Simulation summary

PtBr<sub>3</sub>I (space group C2/m)
functional: HSE06+D3(BJ)
m<sub>e</sub>*: 0.36 m₀

ordered Sr<sub>0.2</sub>Ca<sub>0.8</sub>O (space group C2/m)
functional: r2SCAN meta-GGA
volume per atom: 14.5 A^3/atom

AlAs, under biaxial strain of +1.5% in the (001) plane
functional: PET-OMat-S (machine-learned potential)
mean κ<sub>lat</sub> (T = 300 K): 71.85 W m-1 K-1
phonon thermal conductivity κ<sub>ph</sub> in the plane normal to c at 300 K: 72.93 W m-1 K-1
c-axis component of the lattice thermal conductivity tensor at 300 K: 69.70 W m-1 K-1
orientation-averaged phonon thermal conductivity at 300 K for isotopically pure material: 71.85 W m-1 K-1
observed: unstrained AlAs (sphalerite, F-43m): thermal conductivity = 84 W/(m K) (300 K); unstrained AlAs (zincblende, F-43m): thermal conductivity = 91 W/(m K) (298 K)

SnSi3O8 (space group P-4)
functional: HSE06 hybrid DFT
remark: doubtful
directionally averaged hole effective mass (harmonic mean): 4.234 m₀

ordered CaHf<sub>0.5</sub>Zr<sub>0.5</sub>Sb<sub>2</sub> (space group P2/m)
functional: HSEsol
lowest q = 0 optical phonon frequency ν<sub>opt</sub> (minus sign if imaginary): 58.45 cm^-1

ordered Rb<sub>0.25</sub>K<sub>0.5</sub>Na<sub>0.25</sub>Br (space group P2/m), under biaxial strain of +1.5% in the (001) plane
functional: r2SCAN meta-GGA
volume per atom: 35.7 A^3/atom

In<sub>3</sub>NAs<sub>2</sub> (space group P3m1)
functional: HSE06 hybrid DFT
lowest q = 0 optical phonon frequency ν<sub>opt</sub> (minus sign if imaginary): 38.32 cm^-1

NbRuMo<sub>4</sub> (space group Cmm2)
functional: PET-OMAD-S (machine-learned potential)
remark: without LO-TO splitting
highest optical phonon frequency at Γ: 249 cm^-1